When the reaction [C6H5N]H* + Rh(acac)3 → [C6H5N]Rh(acac)2* + Hacac (Rh(acac)3 = tris(acetylacetonato)rhodium) at a full inhibitor layer of aniline (bound by aniline → C6H6N* + ½ H2; 1.9 per nm²) on clean Ru(0001) (1.57 nm² supercell) is calculated with optB88-vdW//r2SCAN+rVV10 (remark: not checked against measurements; the top may be a constrained point on the way into the layer), the transition-state energy referenced to the reactants at infinite separation is 0.24 eV and the activation barrier relative to the adsorbed state is 1.41 eV.

When the reaction O-H* + HfCl4 → O-HfCl3* + HCl at a full inhibitor layer of (dimethylamino)dimethyl(octyl)silane (bound by SiMe2(nOct)(NMe2) + H* → SiC10H23* + C2H7N; 2.8 per nm²) on a-SiO<sub>2</sub> (4.1 OH/nm²) (1.45 nm² supercell) is calculated with optB88-vdW//r2SCAN+rVV10 (remark: not checked against measurements; one patch of a glass that a learned potential made; the slab has a lower form), the transition-state energy referenced to the reactants at infinite separation is 1.63 eV, the activation barrier relative to the adsorbed state is 2.45 eV, the TS energy on the inhibited surface relative to that on the uninhibited surface, each at its best site is 2.32 eV, the energy change of reaction from isolated reactants to adsorbed products is 1.52 eV and the reaction energy to the fully separated products, referenced to the separated reactants is 1.03 eV.

We ran HSE06-D3(BJ)//r2SCAN+rVV10 on the reaction MoCl5 → MoCl4* + Cl* on aminated monoclinic HfO2(001), with 3.8 bridging NH2 and 3.8 bridging OH per nm² (1.06 nm² cell) (remark: r2SCAN+rVV10 missed its lab check on barriers; a higher saddle may lie on the way; an unconfirmed saddle; the saddle may be that of another motion; the slab has a lower form) and found that its transition-state energy referenced to the reactants at infinite separation is -2.16 eV.

We ran rev-vdW-DF2//r2SCAN+rVV10 on the reaction MoCl5 → MoCl4* + Cl* at a full inhibitor layer of butanethiol (bound by BuSH → C4H9S* + ½ H2; 5.3 per nm²) on O-precovered W(110) (θ = 0.5 ML, threefold hollows, 2×1 structure) (1.70 nm² supercell) (remark: not checked against measurements; a higher saddle may lie on the way; an inhibitor lifts off the surface, over an unknown barrier; an unconfirmed saddle; includes a rearrangement of the surface; the inhibitors move aside, over an unknown barrier) and found that its transition-state energy referenced to the reactants at infinite separation is 1.15 eV.

When the reaction [C3H3N2]* + Ru(EtCp)2 → EtCp* + [C3H3N2]Ru(EtCp)* (Ru(EtCp)2 = bis(ethylcyclopentadienyl)ruthenium) at a full inhibitor layer of imidazole (bound by imidazole → C3H3N2* + ½ H2; 3.9 per nm²), less one molecule per cell, on bare TiN(100) (1.78 nm² cell) is calculated with rev-vdW-DF2//r2SCAN+rVV10 (remark: not checked against measurements; a lower path may exist; from a constrained structure, not a true saddle; the constraint may raise the top), the transition-state energy referenced to the reactants at infinite separation is 0.46 eV and the activation barrier relative to the adsorbed state is 1.65 eV.

We ran rev-vdW-DF2//r2SCAN+rVV10 on the reaction Ta(NtBu)(NMe2)3 → Ta(NtBu)(NMe2)2* + NMe2* (Ta(NtBu)(NMe2)3 = (tert-butylimido)tris(dimethylamido)tantalum) at a full inhibitor layer of butanethiol (bound by BuSH → C4H9S* + ½ H2; 6.1 per nm²) on bare Cu(111) (1.48 nm² cell) (remark: not checked against measurements; a higher saddle may lie on the way; a surface atom is drawn up, over an unknown barrier; from a constrained structure, not a true saddle; includes a rearrangement of the surface) and found that its transition-state energy referenced to the reactants at infinite separation is 1.63 eV, its activation barrier relative to the adsorbed state is 2.16 eV and its TS energy on the inhibited surface relative to that on the uninhibited surface, each at its best site is 2.40 eV.

We ran rev-vdW-DF2//r2SCAN+rVV10 on the reaction O-H* + ZnEt2 → O-ZnEt* + C2H6 (ZnEt2 = diethylzinc) at a full inhibitor layer of (dimethylamino)trimethylsilane (bound by SiMe3(NMe2) + H* → SiC3H9* + C2H7N; 2.7 per nm²) on a-Al<sub>2</sub>O<sub>3</sub> (7.2 OH/nm²) (1.11 nm² supercell) (remark: not checked against measurements; one patch of a glass that a learned potential made; the slab has a lower form) and found that its transition-state energy referenced to the reactants at infinite separation is 0.18 eV, its activation barrier relative to the adsorbed state is 0.80 eV, its TS energy on the inhibited surface relative to that on the uninhibited surface, each at its best site is 0.60 eV, its energy change of reaction from isolated reactants to adsorbed products is -1.37 eV and its reaction energy to the fully separated products, referenced to the separated reactants is -1.16 eV.